Within rSCAN, ordered Cs<sub>1.5</sub>Rb<sub>0.5</sub>GeCl<sub>3</sub>Br (Amm2, #38) (remark: doubtful: it includes the strain energy of another functional's geometry) is found to have an energy relative to the composition-weighted average of Cs<sub>2</sub>GeCl<sub>3</sub>Br and Rb<sub>2</sub>GeCl<sub>3</sub>Br in their I4mm forms of -0.551 meV per atom.